{"formula": "NiAs-type TiSe", "case": "-2% biaxial strain in the (11-20) plane", "xc": "r²SCAN", "density of electronic states g(E) within roughly 0.2 eV on either side of the Fermi level [states/eV per atom]": 0.627, "E_strain [meV/atom]": 8.941, "mean in-plane stress (negative in compression) [GPa]": -4.325}
{"formula": "Na₃Li₃TePo₂", "sg": "Imm2", "xc": "GGA-PBEsol", "E_form [eV per atom]": -0.81}
{"formula": "Na₃Pd", "sg": "I4/mmm", "xc": "HSE", "calculated band-gap energy [eV]": 0.00}
{"formula": "MoB", "sg": "I4₁/amd", "case": "+1.6% biaxial strain in the (100) plane, other dimensions held", "xc": "r²SCAN", "average nearest-neighbour interatomic distance [angstrom]": 2.108, "shortest Mo–neighbor distance in the first coordination shell [angstrom]": 2.332, "longest Mo bond length in the first coordination shell [angstrom]": 2.557}
{"formula": "ordered Ga₀.₂₅Al₀.₇₅N", "sg": "P3m1", "case": "-1.2% uniaxial strain along [0001]", "xc": "GGA-PBEsol", "wavenumber of the lowest-lying optical phonon at the Brillouin zone centre (negative if imaginary) [1/cm]": 131.5, "κ_l,avg (300 K) [W/(m·K)]": 145.9, "κ_ph(300 K) perpendicular to the c axis [W/(m·K)]": 178.7, "lattice thermal conductivity in the c direction at room temperature [W/(m·K)]": 80.39, "lattice thermal conductivity (κ_xx + κ_yy + κ_zz)/3 at room temperature with one isotope per element [W/(m·K)]": 151.5}
{"formula": "In₃AlNSb₃", "sg": "Amm2", "case": "+3% shear strain between [010] and [001]", "xc": "HSE", "calculated band-gap energy [eV]": 0.00}
{"formula": "MnZn2CoSe4", "sg": "P-42m", "case": "-0.75% uniaxial strain along [001]", "xc": "TM", "maximum local spin moment [Bohr magnetons]": 4.137}
{"formula": "LiTiRuSb", "sg": "F-43m", "xc": "AM05", "average electron effective mass [mₑ]": 0.86}